DFT results

Task: estimate the r²SCAN-D4//ωB97X-D3(BJ) result for the gas-phase dissociation B(O)H → BO + H (remark: not checked against measurements).
Answer: bond dissociation energy at 0 K 4.56 eV

Task: estimate the rev-vdW-DF2 result for a 3-layer stack of α-In2Se3 (fourfold side down) in AbBcA CbBaC AbBcA stacking (atomic planes listed from the bottom, A/B/C for anions and a/b/c for cations) (remark: not checked against measurements; rough, as the gap is nearly or fully closed).
Answer: energy of the valence band top measured from the vacuum level above -6.480 eV and CB edge position vs. top vacuum level -6.562 eV

Task: estimate the a collision-limit estimate on PBE0-D3(BJ) result for the gas-phase reaction TaCl4(OPh) → TaCl4 + OPh (remark: not checked against measurements).
Answer: common logarithm of an upper bound on the high-pressure-limit rate constant in s⁻¹ at 200 °C -14.3, common logarithm of an upper bound on the high-pressure-limit rate constant in s⁻¹ at 300 °C -8.4 and common logarithm of an upper bound on the high-pressure-limit rate constant in s⁻¹ at 400 °C -4.2

Task: estimate the PBEsol result for interstitial N in a stack of amorphous Al2O3 between TiN(001) electrodes with 5.2 extra O per nm² (at interface 1, 1.0 Å away from the last atomic plane of the electrode, 8.6×10¹³ cm⁻²) (remark: one site in one model; includes another atom's leaving its site).
Answer: electron transfer to the electrode from the defect (QTAIM/Bader), number of electrons -1.29 and net Bader charge of the N atom -0.96 e